Formula; System; Method; Remark; Result
orthorhombic Pca2₁ Hf0.5Zr0.5O2; fully relaxed, single Hf16Zr16O64 SQS; DFT-HSE06; -; "mean static permittivity (at fixed strain) 22.7; static permittivity along the long axis a (at fixed strain) 19.7; static permittivity along b (at fixed strain) 24.6; static permittivity along the polar axis c (at fixed strain) 23.7"
rutile-phase TiO2 containing 2 Sc and 2 Ta in place of Ti atoms per 8 formula units; lowest arrangement found, stress-free, space group Imma, the ideal rutile cell's axes a ≤ b, single domain at 0 K and fixed strain; DFT (LDA); "the same calculation in r2SCAN+rVV10 missed its lab check; a very soft mode makes the permittivity uncertain along one axis; functionals disagree on whether it's polar; undoped rutile TiO2 comes out much too soft"; "mean static permittivity 173; static permittivity along a 51.4; static permittivity along b 51.4; static permittivity along c 417"